formula & space group & functional & result \\
\hline
Zn₄Te₃Se & P4̄3m & r2SCAN+rVV10 & avg. on-site spring constant k of Zn 90 N/m; avg. on-site spring constant k of Te 132 N/m; avg. on-site spring constant k of Se 122 N/m \\
MnAsO₄·H₂O & C2/c & r2SCAN+U & avg. on-site spring constant k of Mn 332 N/m; avg. on-site spring constant k of H 244 N/m; avg. on-site spring constant k of As 766 N/m; avg. on-site spring constant k of O 330 N/m \\
Ca₄RhO₆ & R3̄c & r²SCAN & avg. on-site spring constant k of Ca 123 N/m; avg. on-site spring constant k of Rh 572 N/m; avg. on-site spring constant k of O 154 N/m \\
RbCdPO₄ & P2₁/m & r²SCAN & avg. on-site spring constant k of Rb 39 N/m; avg. on-site spring constant k of Cd 135 N/m; avg. on-site spring constant k of P 960 N/m; avg. on-site spring constant k of O 302 N/m \\